HSE06 on r2SCAN geometries run on P63mc phase of ZnO incorporating 2.6×10²¹ Si atoms per cm³ in place of 6.25% of its Zn atoms, periodically doped with neutral impurities, r2SCAN cell parameters from before doping, excluding SOC (remark: not checked against measurements) finished: Fermi velocity relative to that of the undoped band, corrected for supercell zone folding = 1.01, Bloch spectral weight of the unfolded band at the Fermi level E_F = 75 %, silicon admixture in the band at the Fermi energy = 1.9 %, replaced-atom character of the undoped band at the Fermi surface = 2.6 %
TASK on r2SCAN geometries run on Bi-doped 3C-SiC (F-43m) with 3.12% of the Si sites substituted (1.5×10²¹ cm⁻³), periodically doped with neutral impurities, r2SCAN cell parameters from before doping, excluding SOC (remark: not checked against measurements) finished: Fermi velocity relative to that of the undoped band, corrected for supercell zone folding = 0.98, Bloch spectral weight of the unfolded band at the Fermi level E_F = 97 %, bismuth admixture in the band at the Fermi energy = 4.7 %, replaced-atom character of the undoped band at the Fermi surface = 2.3 %
HSE06 on r2SCAN geometries run on P63mc phase of GaN incorporating 1.2×10²¹ Te atoms per cm³ in place of 2.78% of its N atoms, periodically doped with neutral impurities, r2SCAN cell parameters from before doping, excluding SOC (remark: not checked against measurements) finished: Fermi velocity relative to that of the undoped band, corrected for supercell zone folding = 0.99, Bloch spectral weight of the unfolded band at the Fermi level E_F = 85 %, tellurium admixture in the band at the Fermi energy = 0.6 %, replaced-atom character of the undoped band at the Fermi surface = 1.8 %
LAK on r2SCAN geometries run on SiGe (space group F-43m) doped with 3.7×10²⁰ cm⁻³ Sn occupying 1.56% of the Si sublattice, ordered alloy, periodic dopants in charge state q = 0, undoped lattice parameters from r2SCAN, w/o SOC (remark: not checked against measurements) finished: conduction band velocity normalized to the undoped band's at the level one electron per dopant would reach (corrected for the dopant array's band folding) = 1, spectral weight of the unfolded conduction band at the level corresponding to one electron per dopant = 99 %, Sn contribution to the conduction band at the energy reached by filling it with one electron per dopant = 0.8 %, wavefunction weight of the undoped conduction band on the replaced atom, at the nominal Fermi level for one electron per impurity atom = 0.7 %
r2SCAN on r2SCAN+rVV10 geometries run on 2H-MoSe2 (P63/mmc) substitutionally doped with arsenic to 5.0×10²⁰ cm⁻³ (1.56% of the selenium sites), non-SOC calculation, bulk layered phase, ordered array of charge-neutral dopants, undoped lattice constants from r2SCAN+rVV10 (remark: not checked against measurements) finished: Fermi velocity relative to that of the undoped band, corrected for supercell zone folding = 0.92, Bloch spectral weight of the unfolded band at the Fermi level E_F = 76 %, arsenic admixture in the band at the Fermi energy = 4.8 %, replaced-atom character of the undoped band at the Fermi surface = 0.5 %
LAK on r2SCAN geometries run on La-doped In2O3 (Ia-3, 6.25% of In sites substituted, 1.9×10²¹ cm⁻³), charge-neutral periodic doping, site bonded to 6 oxygen atoms, cell fixed to the undoped r2SCAN lattice, dopant site symmetry 2, no spin-orbit interaction (remark: not checked against measurements; another form is close in energy, and other methods may prefer it) finished: conduction band velocity normalized to the undoped band's at the level one electron per dopant would reach (corrected for the dopant array's band folding) = 1, spectral weight of the unfolded conduction band at the level corresponding to one electron per dopant = 92 %, La contribution to the conduction band at the energy reached by filling it with one electron per dopant = 0.9 %, wavefunction weight of the undoped conduction band on the replaced atom, at the nominal Fermi level for one electron per impurity atom = 3.4 %
LAK on r2SCAN geometries run on Lu-doped InGaZnO4 (R3m, 6.25% of Zn sites, 7.7×10²⁰ cm⁻³), periodically doped crystal, Ga and Zn segregated by layer, neutral dopants, cell held at the pristine r2SCAN size and shape, no spin-orbit interaction (remark: not checked against measurements) finished: Fermi velocity relative to that of the undoped band, corrected for supercell zone folding = 0.99, Bloch spectral weight of the unfolded band at the Fermi level E_F = 99 %, lutetium admixture in the band at the Fermi energy = 0.6 %, replaced-atom character of the undoped band at the Fermi surface = 0.5 %
LAK on r2SCAN geometries run on SiGe (F-43m) with Bi on 6.25% of the Ge sites (1.5×10²¹ cm⁻³), ordered alloy, periodic array of neutral dopants, at the undoped r2SCAN lattice, no spin-orbit coupling (remark: not checked against measurements) finished: Fermi velocity relative to that of the undoped band, corrected for supercell zone folding = 1.01, Bloch spectral weight of the unfolded band at the Fermi level E_F = 78 %, bismuth admixture in the band at the Fermi energy = 11 %, replaced-atom character of the undoped band at the Fermi surface = 3.3 %
LAK on r2SCAN geometries run on Sn-doped 3C-SiC (F-43m) with 3.12% of the Si sites substituted (1.5×10²¹ cm⁻³), periodically doped with neutral impurities, r2SCAN cell parameters from before doping, excluding SOC (remark: not checked against measurements) finished: conduction band velocity normalized to the undoped band's at the level one electron per dopant would reach (corrected for the dopant array's band folding) = 0.99, spectral weight of the unfolded conduction band at the level corresponding to one electron per dopant = 97 %, Sn contribution to the conduction band at the energy reached by filling it with one electron per dopant = 3.3 %, wavefunction weight of the undoped conduction band on the replaced atom, at the nominal Fermi level for one electron per impurity atom = 2.3 %
LAK on r2SCAN geometries run on crystalline germanium (Fd-3m) doped to 1.4×10²¹ cm⁻³ with substitutional bismuth (3.12 atomic percent), regularly spaced neutral dopants, constrained to the pristine r2SCAN cell, no SO coupling, CBM assigned to the L point (remark: not checked against measurements) finished: Fermi velocity relative to that of the undoped band, corrected for supercell zone folding = 1, Bloch spectral weight of the unfolded band at the Fermi level E_F = 78 %, bismuth admixture in the band at the Fermi energy = 9.8 %, replaced-atom character of the undoped band at the Fermi surface = 3.1 %
HSE06 on r2SCAN geometries run on β-phase Ga2O3 (C2/m) at a doping level of 1.6×10²¹ cm⁻³ (La substituting for 4.17% of the Ga atoms), neutral dopants periodically arranged on C_s sites with 6-fold oxygen coordination, undoped lattice constants from r2SCAN, SOC omitted (remark: not checked against measurements) finished: conduction band velocity normalized to the undoped band's at the level one electron per dopant would reach (corrected for the dopant array's band folding) = 1, spectral weight of the unfolded conduction band at the level corresponding to one electron per dopant = 91 %, La contribution to the conduction band at the energy reached by filling it with one electron per dopant = 0.6 %, wavefunction weight of the undoped conduction band on the replaced atom, at the nominal Fermi level for one electron per impurity atom = 2.1 %
TASK on r2SCAN geometries run on silicon (space group Fd-3m) substitutionally doped with aluminum to 9.2×10²⁰ atoms/cm³ (1.85 atomic percent), periodically doped with neutral impurities, r2SCAN cell parameters from before doping, excluding SOC (remark: not checked against measurements) finished: Fermi velocity relative to that of the undoped band, corrected for supercell zone folding = 0.96, Bloch spectral weight of the unfolded band at the Fermi level E_F = 86 %, aluminum admixture in the band at the Fermi energy = 5.0 %, replaced-atom character of the undoped band at the Fermi surface = 1.9 %
r2SCAN run on SiGe (F-43m) with In on 6.25% of the Ge sites (1.5×10²¹ cm⁻³), ordered alloy, periodic array of neutral dopants, at the undoped r2SCAN lattice, no spin-orbit coupling (remark: not checked against measurements) finished: Fermi velocity relative to that of the undoped band, corrected for supercell zone folding = 0.98, Bloch spectral weight of the unfolded band at the Fermi level E_F = 70 %, indium admixture in the band at the Fermi energy = 11 %, replaced-atom character of the undoped band at the Fermi surface = 3.7 %
HSE06 on r2SCAN geometries run on β-Ga2O3 (C2/m) with Ge on 2.5% of the Ga sites (9.5×10²⁰ cm⁻³), periodic array of neutral dopants, site beside 4 O, at the undoped r2SCAN lattice, site symmetry m, no spin-orbit coupling (remark: not checked against measurements; another form is close in energy, and other methods may prefer it) finished: Fermi velocity relative to that of the undoped band, corrected for supercell zone folding = 1.02, Bloch spectral weight of the unfolded band at the Fermi level E_F = 97 %, germanium admixture in the band at the Fermi energy = 3.1 %, replaced-atom character of the undoped band at the Fermi surface = 1.2 %
LAK on r2SCAN geometries run on 4H-SiC (space group P6₃mc) with 0.781% of the C atoms replaced by Sn (3.8×10²⁰ cm⁻³), ordered neutral h-site dopants, 4 Si neighbors, undoped-host lattice (r2SCAN), site sym. 3m, w/o SOC (remark: not checked against measurements; another form is close in energy, and other methods may prefer it) finished: conduction band velocity normalized to the undoped band's at the level one electron per dopant would reach (corrected for the dopant array's band folding) = 0.97, spectral weight of the unfolded conduction band at the level corresponding to one electron per dopant = 71 %, Sn contribution to the conduction band at the energy reached by filling it with one electron per dopant = 3.0 %, wavefunction weight of the undoped conduction band on the replaced atom, at the nominal Fermi level for one electron per impurity atom = 0.1 %
TASK on r2SCAN geometries run on 4H-SiC (P63mc) doped with arsenic to 1.3×10²¹ cm⁻³ (2.78% of the silicon sites), neutral impurity under periodic boundary conditions, cubic-like (k) site surrounded by 4 C, site-symmetry group 3m, cell held at the undoped r2SCAN lattice, without spin-orbit coupling (remark: not checked against measurements; another form is close in energy, and other methods may prefer it) finished: Fermi velocity relative to that of the undoped band, corrected for supercell zone folding = 0.95, Bloch spectral weight of the unfolded band at the Fermi level E_F = 92 %, arsenic admixture in the band at the Fermi energy = 7.6 %, replaced-atom character of the undoped band at the Fermi surface = 1.8 %